First-principles data

At the DD-r2SCAN level, the point defect Ta_i in β-trisilicon tetranitride (net spin 1 μB at charge 0 and 0 μB at charge -1, in a metastable form at charge -1) (remark: one charge is never the lowest (negative U); such values missed their lab check) shows a ΔE_rel at q = 0, initial geometry q = -1 of 0.50 eV, a Huang–Rhys factor S for relaxation in charge state 0 from the geometry of charge state -1 of 6.0, a ħΩ (charge 0, 0/-1 configuration coordinate) of 67 meV, a ΔE_rel at q = -1, initial geometry q = 0 of 0.47 eV, a Huang–Rhys factor S for relaxation in charge state -1 from the geometry of charge state 0 of 5.7 and a ħΩ (charge -1, 0/-1 configuration coordinate) of 64 meV.
According to r2SCAN, the point defect Mn_B in c-boron monoarsenide (net spin 4 μB at charge 0 and 5 μB at charge -1) (remark: such values missed their lab check) has a ΔE_rel at q = 0, initial geometry q = -1 of 0.07 eV, a Huang–Rhys factor S for relaxation in charge state 0 from the geometry of charge state -1 of 3.2, a ħΩ (charge 0, 0/-1 configuration coordinate) of 20 meV, a ΔE_rel at q = -1, initial geometry q = 0 of 0.08 eV, a Huang–Rhys factor S for relaxation in charge state -1 from the geometry of charge state 0 of 3.7 and a ħΩ (charge -1, 0/-1 configuration coordinate) of 22 meV.
At the DD-r2SCAN level, the point defect Co_Mg in magnesium monoxide (Fm-3m) (net spin 2 μB at charge +1 and 3 μB at charge 0, in a metastable form at charge +1) (remark: a lower electronic state was found; such values missed their lab check) shows a ΔE_rel at q = +1, initial geometry q = 0 of 1.40 eV, a Huang–Rhys factor S for relaxation in charge state +1 from the geometry of charge state 0 of 20, a ħΩ (charge +1, +1/0 configuration coordinate) of 62 meV, a ΔE_rel at q = 0, initial geometry q = +1 of 1.64 eV, a Huang–Rhys factor S for relaxation in charge state 0 from the geometry of charge state +1 of 24 and a ħΩ (charge 0, +1/0 configuration coordinate) of 65 meV.
At the DD-r2SCAN level, a Bi_Ge-S_Ge pair in diamond-cubic germanium (net spin 1 μB at charge 0 and 0 μB at charge -1) (remark: it has rearranged away from the named sites; one charge is never the lowest (negative U); such values missed their lab check) shows a ΔE_rel at q = 0, initial geometry q = -1 of 0.31 eV, a Huang–Rhys factor S for relaxation in charge state 0 from the geometry of charge state -1 of 53, a ħΩ (charge 0, 0/-1 configuration coordinate) of 6 meV, a ħΩ (charge -1, 0/-1 configuration coordinate) of 12 meV and a free-to-bound emission linewidth at 0 K (hole capture in charge state -1) of 0.11 eV.
At the HISS level, Ga on Si's site next to Sn on Si's site in diamond cubic Si (Fd-3m) (net spin 1 μB at charge 0 and 0 μB at charge -1) (remark: the pair isn't bound at some charges; such values missed their lab check) shows a ΔE_rel at q = 0, initial geometry q = -1 of 0.15 eV, a Huang–Rhys factor S for relaxation in charge state 0 from the geometry of charge state -1 of 6.5, a ħΩ (charge 0, 0/-1 configuration coordinate) of 23 meV, a ΔE_rel at q = -1, initial geometry q = 0 of 0.19 eV, a Huang–Rhys factor S for relaxation in charge state -1 from the geometry of charge state 0 of 6.9 and a ħΩ (charge -1, 0/-1 configuration coordinate) of 28 meV.
According to HISS, the point defect P_Al in wurtzite aluminium nitride (net spin 1 μB at charge +1 and 0 μB at charge 0, in a metastable form at charge 0) (remark: one charge is never the lowest (negative U); such values missed their lab check) has a ΔE_rel at q = +1, initial geometry q = 0 of 2.15 eV and a ΔE_rel at q = 0, initial geometry q = +1 of 2.53 eV.
According to HISS, the point defect C_O in hafnium(IV) oxide (Pca21) (on the O site with 4 Hf neighbours at a mean 2.18 Å, net spin 0 μB at charge +6 and 1 μB at charge +5, in a metastable form at charge +5) (remark: it has rearranged away from the named sites; one charge is never the lowest (negative U); an unsure charge correction; a lower structure may be missing; such values missed their lab check) has a ΔE_rel at q = +6, initial geometry q = +5 of 1.33 eV, a Huang–Rhys factor S for relaxation in charge state +6 from the geometry of charge state +5 of 37, a ħΩ (charge +6, +6/+5 configuration coordinate) of 31 meV, a ΔE_rel at q = +5, initial geometry q = +6 of 1.17 eV, a Huang–Rhys factor S for relaxation in charge state +5 from the geometry of charge state +6 of 33 and a ħΩ (charge +5, +6/+5 configuration coordinate) of 30 meV.
At the HISS level, Co on La's site in hexagonal La2O3 (P-3m1) (net spin 3 μB at charge -1 and 2 μB at charge -2, in a metastable form at charge -1) (remark: it has rearranged away from the named sites; such values missed their lab check) shows a ΔE_rel at q = -1, initial geometry q = -2 of 1.26 eV, a Huang–Rhys factor S for relaxation in charge state -1 from the geometry of charge state -2 of 48, a ħΩ (charge -1, -1/-2 configuration coordinate) of 22 meV, a ΔE_rel at q = -2, initial geometry q = -1 of 1.35 eV, a Huang–Rhys factor S for relaxation in charge state -2 from the geometry of charge state -1 of 49 and a ħΩ (charge -2, -1/-2 configuration coordinate) of 24 meV.
According to r2SCAN with HSE06 band edges + a polaron self-interaction correction, the point defect B_Ge in alpha-quartz germanium(IV) oxide (P3121) (remark: this method missed its lab check on levels) has a relaxation energy for electron capture in charge state 0 of 1.88 eV, an average phonon energy for electron capture in charge state 0 of 46 meV, a lower bound on the electron–phonon coupling strength (Huang–Rhys S) for electron capture at defect charge 0 of 41.2 and a classical barrier for nonradiative electron capture in the 0 charge state of 0.14 eV.
At the DD-r2SCAN level, a Zn_Al-H_i pair in alpha-aluminum(III) oxide (net spin 0 μB at charge 0 and 1 μB at charge -1, in a metastable form at charge -1) (remark: one charge is never the lowest (negative U); from an extrapolated curve; such values missed their lab check) shows a ΔE_rel at q = -1, initial geometry q = 0 of 4.74 eV.
According to r2SCAN, Ge on Si's site next to a vacancy of O in alpha-quartz SiO2 (P3221) (net spin 1 μB at charge -1 and 0 μB at charge -2) (remark: the same atoms are lower as another defect; such values missed their lab check) has a ΔE_rel at q = -1, initial geometry q = -2 of 1.38 eV, a Huang–Rhys factor S for relaxation in charge state -1 from the geometry of charge state -2 of 48, a ħΩ (charge -1, -1/-2 configuration coordinate) of 23 meV, a ΔE_rel at q = -2, initial geometry q = -1 of 1.35 eV, a Huang–Rhys factor S for relaxation in charge state -2 from the geometry of charge state -1 of 42 and a ħΩ (charge -2, -1/-2 configuration coordinate) of 26 meV.
At the HSE06 level, vanadium substituting for zirconium in monoclinic zirconium(IV) oxide (net spin 2 μB at charge -1 and 3 μB at charge -2) (remark: such values missed their lab check) shows a ΔE_rel at q = -1, initial geometry q = -2 of 1.05 eV, a Huang–Rhys factor S for relaxation in charge state -1 from the geometry of charge state -2 of 22, a ħΩ (charge -1, -1/-2 configuration coordinate) of 40 meV, a ΔE_rel at q = -2, initial geometry q = -1 of 1.08 eV, a Huang–Rhys factor S for relaxation in charge state -2 from the geometry of charge state -1 of 25 and a ħΩ (charge -2, -1/-2 configuration coordinate) of 38 meV.
According to r2SCAN, the point defect N_O in anatase titanium(IV) oxide (net spin 0 μB at charge +7 and 1 μB at charge +6) (remark: it has rearranged away from the named sites; the same atoms are lower as another defect; one charge is never the lowest (negative U); an unsure charge correction; such values missed their lab check) has a ΔE_rel at q = +7, initial geometry q = +6 of 1.55 eV, a Huang–Rhys factor S for relaxation in charge state +7 from the geometry of charge state +6 of 31, a ħΩ (charge +7, +7/+6 configuration coordinate) of 46 meV and a ħΩ (charge +6, +7/+6 configuration coordinate) of 54 meV.
According to HSE06, the point defect Ir_Zn in wurtzite zinc monoxide (P63mc) (net spin 2 μB at charge +1 and 3 μB at charge 0) (remark: a lower electronic state was found; from an extrapolated curve; such values missed their lab check) has a ΔE_rel at q = 0, initial geometry q = +1 of 2.03 eV.
At the DD-r2SCAN level, Be on Ga's site next to Mg on Ga's site in wurtzite GaN (P63mc) (net spin 0 μB at charge 0 and 1 μB at charge -1) (remark: one charge is never the lowest (negative U); the spin is unsure; from an extrapolated curve; such values missed their lab check) shows a ΔE_rel at q = 0, initial geometry q = -1 of 0.67 eV.
At the HSE06 level, the point defect Sn_Y in C-type yttrium sesquioxide (on the Y site with 6 O neighbours at a mean 2.28 Å, net spin 1 μB at charge -2 and 0 μB at charge -3) (remark: one charge is never the lowest (negative U); such values missed their lab check) shows a ΔE_rel at q = -2, initial geometry q = -3 of 0.89 eV, a Huang–Rhys factor S for relaxation in charge state -2 from the geometry of charge state -3 of 23, a ħΩ (charge -2, -2/-3 configuration coordinate) of 31 meV, a ΔE_rel at q = -3, initial geometry q = -2 of 0.89 eV, a Huang–Rhys factor S for relaxation in charge state -3 from the geometry of charge state -2 of 23 and a ħΩ (charge -3, -2/-3 configuration coordinate) of 31 meV.
According to HSE06, the point defect Ca_Si in zincblende Ge0.5Si0.5 (remark: a charge may not be stable; unreliable, as a larger cell changes the relaxation energy greatly) has a relaxation energy for hole capture in charge state -2 of 0.25 eV and an average vibrational quantum for hole capture by a center of charge -2 of 18 meV.